First-principles data

r2SCAN+rVV10 run on ThCr2Si2-type BaPd₂As₂ finished: ρ_calc = 7.94 g/cm3, decomposition energy (negative if stable) = 25 meV atom⁻¹, E_coh = 4.29 eV per atom, electronic density of states at the Fermi level N(EF) = 0.42 per eV per atom
r2SCAN run on NaPtH₂ [R3̄m] finished: formation energy per atom = -0.18 eV per atom
r2SCAN+rVV10 run on NaAsF₆ [R3̄] finished: average volume per atom = 12.7 Å³/atom
r2SCAN run on Y₄B₅C₄ [Immm] finished: theoretical electronic band gap = 0.00 eV
r2SCAN run on Be₂BrF₃ [Ama2] finished: formation energy per atom = -2.89 eV per atom
r2SCAN run on Cu6SnWSe8 [F-43m] finished: electronic part of the relative permittivity (εel) = 9.24, lowest optical phonon frequency = 45 cm⁻¹, highest zone-centre phonon wavenumber with the longitudinal-optical (LO) correction = 288 cm⁻¹, largest principal refractive index = 3.04, mean Born effective charge Z* of tungsten = 0.10 e
HSE06 with spin-orbit coupling run on AgBi₂Se₃Cl [P2₁/m] finished: theoretical electronic band gap = 0.82 eV
r2SCAN+rVV10 run on Ca(SCN)₂ [Immm] (remark: without LO-TO splitting) finished: top zone-centre optical mode = 2090 cm⁻¹
r2SCAN run on fluorite-type MgF₂ [Fm3̄m] finished: ρ_calc = 3.47 g/cm3, decomposition energy (negative if stable) = 155 meV atom⁻¹, E_coh = 4.84 eV per atom; vs experiment: MgF2 (P42/mnm): cohesive energy = 4.91 eV per atom (heats of formation); MgF2 (sellaite, P42/mnm): density = 3.148 g/cm³
Boltzmann equation in PET-MAD, on a structure that the potential relaxed and DFT didn't run on PtO2 [Pbcn], temperature: 300 finished: MLIP-BTE ⟨κ_lat⟩ at 300 K = 61.84 W/m·K, lattice contribution to the thermal conductivity at 300 K, maximum over all directions (Boltzmann transport, machine-learnt potential) = 70.03 W/m·K, lowest directional lattice thermal conductivity at 300 K from the Boltzmann transport equation with a machine-learning interatomic potential = 53.77 W/m·K, lattice thermal conductivity anisotropy ratio κ_max/κ_min at 300 K (BTE, machine-learned potential) = 1.30, MLIP-BTE average κ_lat at 300 K with no isotope scattering = 63.02 W/m·K, average fractional linewidth Γ/ω at T = 300 K from the phonon BTE with an ML potential = 0.4 %
r2SCAN+rVV10 run on Sr₂Cu₆P₅ [I4/mmm] finished: largest plasma energy ħω_p along any direction = 3.33 eV, plasma frequency anisotropy (ωp,max − ωp,min) = 0.70 eV
HSE06 run on Tl₃PS₄ [I4̄3m] finished: theoretical smallest direct band-gap energy Eg,dir = 2.68 eV, bandgap calculated with spin–orbit coupling (SOC) = 2.03 eV, ρ_calc = 5.61 g/cm3, decomposition energy (negative if stable) = 53 meV atom⁻¹; vs experiment: Tl3PS4 (K3PS4 type, Pnma): density = 6.04 g/cm³ (X-ray density, X-ray diffraction); Tl3PS4 (Pnma): band gap = 2.2 eV (from P K emission and absorption edges, error 0.3 eV, X-ray emission and absorption)
an independent-particle absorption spectrum (r2SCAN+rVV10, shifted to HSE06's gap) run on CdCl₂ [R3̄m] finished: birefringence Δn at 589 nm = 0.043, refractive index at 589 nm = 1.88, theoretical absorption onset offset E_onset − Eg = 0.25 eV; vs experiment: refractive index = 1.85 (at 589 nm, middle principal value)
r2SCAN run on Y4CS3 [I4/mmm] finished: average volume per atom = 20.2 Å³/atom
r2SCAN run on Na4BiInO6 [C2] finished: electronic dielectric permittivity εel (r2SCAN meta-GGA) = 3.53
r2SCAN+rVV10 run on ordered KI₁.₅Br₀.₅ [C2/m] finished: theoretical smallest direct band-gap energy Eg,dir = 2.16 eV
r2SCAN+D3 run on beta-SbBr₃ finished: DOS effective mass of electrons mde = 2.516 m_e, electron effective mass in the lightest direction = 0.645 m_e, electron effective mass in the heaviest direction = 1.793 m_e, energy separation to the next conduction band at the CBM = 0.46 eV, m*_DOS,h = 3.208 m_e, smallest principal effective mass of holes = 1.448 m_e
r2SCAN run on YSiB [P6₃/mmc] finished: total magnetic moment per atom = 0.00 μB per atom
r2SCAN+rVV10 run on CaIn₂As₂ [P6₃/mmc] finished: DOS effective mass of electrons mde = 0.075 m_e, electron effective mass in the lightest direction = 0.05 m_e, electron effective mass in the heaviest direction = 0.106 m_e, energy separation to the next conduction band at the CBM = 1.07 eV, m*_DOS,h = 0.288 m_e, smallest principal effective mass of holes = 0.051 m_e
r2SCAN run on CuBe₃BS₅ [C222₁] finished: average volume per atom = 14.3 Å³/atom
r2SCAN with the coupling to phonons run on SrZn₂Al₂ [I4/mmm] finished: Sommerfeld constant γ from r2SCAN = 5.49 mJ/(mol K²)
r2SCAN run on LaOsN [P42/mmc] finished: formation energy per atom = -0.72 eV per atom
r2SCAN+rVV10 run on TlSeCN [P4/nmm] finished: static dielectric constant ε0 = 16.5
r2SCAN+rVV10 run on Li₂CoRhO₄ [R3̄m] finished: ρ_calc = 5.81 g/cm3, decomposition energy (negative if stable) = 32 meV atom⁻¹, E_coh = 4.78 eV per atom